First-principles data

1. B20 CoSi: PET-MAD-S 1.6 (machine-learned potential) average volume per atom 10.5 Å³/atom
2. Hf4Ti4Si5 (space group Cmmm), +3% biaxial strain in the (001) plane: PBE average volume per atom 19.0 Å³/atom
3. Pt2CoNiSi4 (space group Pm, monoclinic): r2SCAN (remark: doubtful: it includes the strain energy of another functional's geometry) enthalpy of formation -0.57 eV/atom
4. ZrSn3C4 (space group P-43m, cubic), under uniaxial strain of +1% in the [001] direction: PBEsol ΔE vs. the undeformed cell 0.576 meV atom⁻¹, uniaxial stress (tension positive) 1.169 GPa